DFT results

According to HSE06, with r²SCAN's spin-orbit correction, YSbO₄ (space group P1̄, No. 2) (wavelength: 193, thickness: 1000, diameter: 30, bias: 2, gap: HSE06, bands: semilocal) has a theoretical bandgap of the photodiode absorber of 4.35 eV.
At the HSE06, with r²SCAN's spin-orbit correction level, tritin tetroxide (space group P2₁/c, No. 14) shows a theoretical bandgap of the photodiode absorber of 2.48 eV.
At the HSE06, with r²SCAN's spin-orbit correction level, Ga₂GeSbAs (space group Imm2, No. 44) (wavelength: 850, thickness: 800, diameter: 10, bias: 2.8, gap: HSE06, bands: hse06) shows a theoretical bandgap of the photodiode absorber of 0.58 eV.
At the HSE06, with r²SCAN's spin-orbit correction level, LiBaYSe3 (space group Cmcm) shows a theoretical bandgap of the photodiode absorber of 2.16 eV.
At the HSE06, with r²SCAN's spin-orbit correction level, MgGeAs2 (space group I-42d) (wavelength: 670, thickness: 2500, diameter: 30, bias: 5, gap: HSE06, bands: semilocal, hole mobility: 130) (remark: with an input set by hand) shows a theoretical bandgap of the photodiode absorber of 1.52 eV.
According to HSE06, without spin-orbit coupling, titanium nitride fluoride (space group P4/nmm, No. 129) (wavelength: 850, thickness: 1500, diameter: 30, bias: 3, gap: HSE06, bands: hse06) has a theoretical bandgap of the photodiode absorber of 1.51 eV.
At the HSE06, without spin-orbit coupling level, Mg₂Al₂C₂S (space group R3̄m, No. 166) (wavelength: 300, thickness: 2000, diameter: 50, bias: 3, gap: HSE06, bands: semilocal) shows a theoretical bandgap of the photodiode absorber of 2.50 eV.
According to HSE06, with r²SCAN's spin-orbit correction, Ge₃₁Si (space group I4̄3m, No. 217) (wavelength: 940, thickness: 600, diameter: 5, bias: 1.2, gap: HSE06, bands: hse06, electron mobility: 3900, hole mobility: 1900) (remark: with an input set by hand) has a theoretical bandgap of the photodiode absorber of 0.68 eV.
At the HSE06, with r²SCAN's spin-orbit correction level, ordered Sn₀.₅Si₀.₅O₂ (space group I4₁/amd, No. 141) (wavelength: 248, thickness: 2000, diameter: 80, bias: 5, gap: HSE06, bands: semilocal) shows a theoretical bandgap of the photodiode absorber of 4.26 eV.
At the HSE06, with r²SCAN's spin-orbit correction level, LiZn2InTe4 (space group I-42m) (wavelength: 470, thickness: 400, diameter: 20, bias: 0.8, gap: HSE06, bands: semilocal) shows a theoretical bandgap of the photodiode absorber of 1.92 eV.
According to HSE06, with r²SCAN's spin-orbit correction, calcium orthostannate (space group Pbam, No. 55) (wavelength: 193, thickness: 2000, diameter: 80, bias: 5, gap: HSE06, bands: semilocal) has a theoretical bandgap of the photodiode absorber of 4.55 eV.
At the HSE06, with r²SCAN's spin-orbit correction level, zirconium tungstate (space group C2/m, No. 12) (wavelength: 193, thickness: 1200, diameter: 40, bias: 3, gap: HSE06, bands: semilocal) shows a theoretical bandgap of the photodiode absorber of 4.64 eV.
According to HSE06, with r²SCAN's spin-orbit correction, YMo₂SbO₉ (space group C2/c, No. 15) has a theoretical bandgap of the photodiode absorber of 4.22 eV.
According to HSE06, without spin-orbit coupling, rhombohedral Al4C3 (space group R-3m) (wavelength: 250, thickness: 2000, diameter: 50, bias: 3, gap: HSE06, bands: semilocal) has a theoretical bandgap of the photodiode absorber of 2.16 eV.
At the HSE06, with r²SCAN's spin-orbit correction level, YBiGaSbO₇ (space group Ima2, No. 46) (wavelength: 248, thickness: 2000, diameter: 50, bias: 3, gap: HSE06, bands: semilocal) shows a theoretical bandgap of the photodiode absorber of 4.11 eV.
At the HSE06, with r²SCAN's spin-orbit correction level, TlSbO3 (space group P6322) shows a theoretical bandgap of the photodiode absorber of 3.15 eV.
According to HSE06, with r²SCAN's spin-orbit correction, BaSr2UO6 (space group Pc) has a theoretical bandgap of the photodiode absorber of 3.91 eV.
According to HSE06, with r²SCAN's spin-orbit correction and a shift set by hand, HgGeSe3 (space group P2221) (wavelength: 980, thickness: 1500, diameter: 20, bias: 2, gap: HSE06, bands: hse06, shift: -0.5) (remark: with an input set by hand) has a theoretical bandgap of the photodiode absorber of 1.01 eV.
According to G0W0@r²SCAN, without spin-orbit coupling, lime (calcia) (wavelength: 157, thickness: 2000, diameter: 50, bias: 3, gap: G0W0, bands: semilocal) has a theoretical bandgap of the photodiode absorber of 6.45 eV.
At the HSE06, with a shift set by hand level, aluminum nitride (space group Pbam, No. 55) (wavelength: 193, thickness: 2000, diameter: 80, bias: 5, gap: HSE06, bands: semilocal, hole mobility: 30, shift: 0.49) (remark: with an input set by hand) shows a theoretical bandgap of the photodiode absorber of 5.95 eV.
According to HSE06, with r²SCAN's spin-orbit correction, AlGeSe (space group R3̄m, No. 166) has a theoretical bandgap of the photodiode absorber of 1.28 eV.
According to HSE06, with r²SCAN's spin-orbit correction, HgZn₅Se₃S₃ (space group Pmm2, No. 25) (wavelength: 405, thickness: 500, diameter: 20, bias: 1.2, gap: HSE06, bands: semilocal) has a theoretical bandgap of the photodiode absorber of 1.66 eV.
At the HSE06, with r²SCAN's spin-orbit correction level, NaTlCl2 (space group R-3m) (wavelength: 193, thickness: 2000, diameter: 80, bias: 5, gap: HSE06, bands: semilocal) shows a theoretical bandgap of the photodiode absorber of 3.65 eV.
At the HSE06, with r²SCAN's spin-orbit correction level, Sr₂LaAlGe₂O₉ (space group Cmcm, No. 63) shows a theoretical bandgap of the photodiode absorber of 5.08 eV.